## rutile stannic oxide, B<sub>O</sub>
DD-RSH-CAM results
remark: this charge state isn't settled
distance between B and its nearest neighbor O in the +5 charge state: 1.47 angstrom
distance of the B atom from the lattice site, charge +5: 1.84 angstrom
distance between B and its nearest neighbor O in the +3 charge state: 1.49 angstrom
distance of the B atom from the lattice site, charge +3: 2.99 angstrom
distance between B and its nearest neighbor O in the +2 charge state: 1.46 angstrom
distance of the B atom from the lattice site, charge +2: 3.11 angstrom